Computed values

CaNi3O6 (space group C2/m), face: (0 0 1) by r2SCAN+rVV10, with faces that PET-OMat relaxed and DFT didn't -> energy of formation for a particle size of 5 nm, from surface slabs optimised solely by an ML potential -1.489 eV atom⁻¹
Ba3(AsO4)2 (barium arsenate) (space group R-3m, no. 166), face: (0 0 1) by r2SCAN, with faces that PET-OMat relaxed and DFT didn't -> energy of formation for a particle size of 5 nm, from surface slabs optimised solely by an ML potential -2.460 eV atom⁻¹
Si (silicon) (space group P4_12_12, no. 92) by r2SCAN, with faces that PET-OMat relaxed and DFT didn't -> energy of formation for a particle size of 5 nm, from surface slabs optimised solely by an ML potential 0.254 eV atom⁻¹